{"compound": "Fe3Ge (iron germanide)", "space_group": "Fm-3m", "system": "Ni replacing Ge (NiGe), substitution level 1/8", "method": "GGA-PBEsol", "electronic density of states near the Fermi level (within about 0.4 eV) [states/eV per atom]": 0.975, "DOS spin polarization near EF [%]": -9.31, "net spin magnetization integrated over the cell [Bohr magnetons]": 43.83, "maximum site-projected spin moment [Bohr magnetons]": 2.505}
{"compound": "MnNi3Zn2 intermetallic", "space_group": "P-3m1", "method": "GGA-PBEsol", "electronic density of states near the Fermi level (within about 0.4 eV) [states/eV per atom]": 0.563, "DOS spin polarization near EF [%]": -16.13, "elastic tensor component C11 [GPa]": 299.1, "elastic tensor component C12 [GPa]": 134.5, "elastic tensor component C13 [GPa]": 88.57, "elastic tensor component C33 [GPa]": 343.1}
{"compound": "Ir2InGa", "space_group": "P4/mmm", "system": "Tl substituting for Ga, 1 in 8", "method": "r2SCAN+SOC", "electronic density of states near the Fermi level (within about 0.4 eV) [states/eV per atom]": 0.318}
{"compound": "B2 RuTi", "space_group": "Pm-3m", "system": "Pb replacing Ru (PbRu), with 25% lead", "method": "GGA-PBEsol", "electronic density of states near the Fermi level (within about 0.4 eV) [states/eV per atom]": 0.857}